According to HISS, W substituting for Si (site 2 of 2) in SiSe2 (P21/c) (1 in 8) has a calculated gap between filled and empty levels of 1.601 eV. According to r²SCAN+D3(BJ)-ATM, a neutral vacant Mg site (site 2 of 3) in monoclinic ordered Mg₀.₃₇₅Cd₀.₆₂₅Te (Pm, monoclinic) (32-atom host supercell) (remark: doubtful: a missing or small moment may come from starting with too little spin, or none) has a calculated widest gap near the Fermi level of 1.629 eV and a calculated gap between filled and empty levels of 0.000 eV. According to WC, a tetragonal ordered Ba₀.₅Sr₀.₂₅Ca₀.₂₅(110) slab (P4mm, tetragonal) (6.8 Å thin film) has a work function of 1.05 eV. According to DFT-PBEsol, C54 TiSi₂ (Fddd, orthorhombic) has a formation energy of -0.67 eV per atom. Measurements on TiSi2 (Fddd) find a formation enthalpy of -42.9 kcal/mol (298 K). At the hybrid DFT (HSE06) level, an orthorhombic intermetallic PtPd₂Cu(001) slab (Cmcm, orthorhombic) (9.6 Å thin film) shows a calculated band gap of 0.00 eV. At the PET-MAD-S 1.6 (machine-learned potential) level, a tetragonal yttrium ruthenium fluoride Y₂RuF₂(100) slab (I4/mmm, tetragonal) (5.2 Å thin film) shows a surface energy of 1.35 J/m². At the PET-OMAD-S (machine-learned potential) level, a neutral vacant Au site (8-fold site) in rhombohedral intermetallic Au₄AgZn₂Al (R3̄m, rhombohedral) (relative to the pure elements, supercell of 32 atoms) shows a formation energy of 0.59 eV. At the N12 level, Sc replacing Ta in orthorhombic tantalum iron arsenide TaFeAs (Pnma, orthorhombic) (1/8 substitution) (remark: doubtful: it includes the strain energy of another functional's geometry) shows a substitution energy of -1.04 eV. According to HSE03, a hexagonal intermetallic ThPtIn(101̄0) slab (P6̄2m, hexagonal) (19.5 Å thin film) has a calculated band gap of 0.00 eV. At the vdW-DF3-opt2 level, a neutral interstitial He atom in tetragonal lanthanum ruthenium indium boride LaRu₂In₂B (P4/mmm, tetragonal) (relative to the pure elements, supercell of 24 atoms) (remark: doubtful: it includes the strain energy of another functional's geometry) shows a formation energy of 1.76 eV. At the DFT (LDA) level, Zn substituting for Sb in a sheet of SbBO3 (1 in 6) (remark: doubtful: it includes the strain energy of another functional's geometry) shows a substitution energy of 1.71 eV. According to DFT (LDA), a 2D sheet of monoclinic hafnium tantalum telluride HfTa₂Te₆ (C2/m, monoclinic) (1L) has a density of states within about 0.2 eV of the Fermi level of 0.673 states/eV per atom. At the DFT (r2SCAN) level, a tetragonal Pb₄SnSSe₄(100) slab (I4/m, tetragonal) (14.3 Å thin film) shows an ionization potential of 4.51 eV. According to DFT-PBEsol, Cu replacing Pd (site 2 of 4) in tetragonal intermetallic Pd₉AgSn₂ (P4/mmm, tetragonal) (1/18 substitution) has a substitution energy of 0.22 eV. According to DFT (LDA), Ag replacing Ir in tetragonal ordered FeIr₂Ga₀.₅Al₀.₅ (P4/mmm, tetragonal) (1/16 substitution) has a density of states within about 0.4 eV of the Fermi level of 0.839 states/eV per atom, a spin polarisation near the Fermi level of -56.60 %, a net spin moment of the cell of 31.26 μB and a largest spin moment on one atom of 2.937 μB. According to DFT (r2SCAN), a neutral vacant Al site (site 4 of 4) in rhombohedral CdAl₄P₄Se (R3m, rhombohedral) (40-atom host supercell) has a net spin moment of the cell of 1 μB and a largest spin moment on one atom of 0.168 μB. At the hybrid DFT (HSE06) level, a rutile MoO₂(110) slab (P4₂/mnm, tetragonal) (9.8 Å thin film) shows a net magnetic moment of 0.67 μB per atom. According to hybrid DFT (HSE06), ZrSn3S4Se4 (C2/m) has a calculated widest gap near the Fermi level of 0.799 eV and a calculated gap between filled and empty levels of 0.799 eV. According to DFT (r2SCAN), Ga replacing Al (site 5 of 5) in monoclinic ordered AlP₀.₈Sb₀.₂ (Cm, monoclinic) (1/25 substitution) has a substitution energy of 0.25 eV. At the PBEsol+D3 level, InGaS2 (C2/m) shows a hole mass (harmonic mean over directions) of 0.325 m_e. According to r²SCAN+rVV10, K replacing Na in monoclinic NaC₂O₂ (P2₁/c, monoclinic) (1/8 substitution) (remark: doubtful: it includes the strain energy of another functional's geometry) has a substitution energy of 0.07 eV. At the hybrid DFT (HSE06) level, Ga3Al2As4Sb (C2) shows a volume of 24.0 Å³ per atom. According to PET-OMat-S (machine-learned potential), tetragonal intermetallic SrIr₄In₆ (I4̄2m, tetragonal) has a volume of 22.8 Å³ per atom. According to BEEF-vdW, Lu5Ge3C (P63/mcm) has a density of states within about 0.4 eV of the Fermi level of 0.505 states/eV per atom.